Computed values

compound; symmetry; system; functional; remark; result
Ge3Pb2Si3; Pm; -; r²SCAN; -; cell volume per atom 25.5 A^3/atom
CuGaMgPd; F-43m; -; HSE12s; without LO-TO splitting; highest-frequency Γ mode without LO–TO splitting 274 1/cm
B2Ba2CdO6; C2/m; ε = +3% along [010], all other strain components zero; evGW0@r2SCAN; -; computed energy gap 5.51 eV
ThSi2-type yttrium disilicide; -; biaxial ε∥ = +3%, (110) plane; r²SCAN; -; minimum optical phonon frequency ω_min at the Γ point (imaginary modes negative) 91.83 1/cm
Ga3NAs2; I-4m2; +1.5% biaxial strain in the (001) plane, other dimensions held; r²SCAN; -; "mean nearest-neighbour (NN) spacing 2.272 angstrom; shortest Ga nearest-neighbour distance 2.131 angstrom"
I6LuSb; C2; biaxial ε∥ = -1%, (001) plane; LDA; -; computed energy gap 2.30 eV
BiNO2F6; Cmmm; at 1.5 GPa; PBEsol+D3(BJ); without LO-TO splitting; highest-frequency Γ mode without LO–TO splitting 2356 1/cm
Cs2SSb2Te3; P1; -; AM05; -; computed energy gap 1.29 eV
BiIr2SbTi2; P-4m2; -; PET-OMAD-S (machine-learned potential); -; "elastic stiffness constant C44 42.28 GPa; Hill-averaged Poisson ratio 0.374; vL (polycrystal) 4.341 km s⁻¹; polycrystalline transverse sound velocity 1.946 km s⁻¹; Debye temperature (elastic) 242.5 K"
Sn4GeTe5; R-3m; -; optB88-vdW; -; minimum optical phonon frequency ω_min at the Γ point (imaginary modes negative) -79.96 1/cm
GeMgO6Te; P312; -; GGA-PBEsol; -; "G_Hill 71.02 GPa; Young's modulus (Voigt–Reuss–Hill average) 179.9 GPa; elastic stiffness constant C11 303.6 GPa; elastic stiffness constant C12 127.2 GPa; elastic stiffness constant C13 56.23 GPa"
Ca2Pd3Sn2; R3m; -; r²SCAN; -; "calculated density 7.072 g/cm³; mean nearest-neighbour (NN) spacing 2.846 angstrom; lattice parameter a 4.726 angstrom; c 23.19 angstrom; mean first-shell distance at the Ca site 3.134 angstrom"
L12 PtNi3; Pm-3m; -; HSE; doubtful: the run may have ended in a false, metastable or unconverged electronic or spin state; cell volume per atom 12.7 A^3/atom
cubic perovskite Cl3CsYb; Pm-3m; -; GGA-PBEsol; without LO-TO splitting; highest-frequency Γ mode without LO–TO splitting 242 1/cm
LiPSr; P-6m2; biaxial ε∥ = +2.4%, (11-20) plane; CHGNet 0.3.0 (machine-learned potential); without LO-TO splitting; highest-frequency Γ mode without LO–TO splitting 372 1/cm
AlCo4Nb; F-43m; -; SOGGA; -; computed energy gap 0.00 eV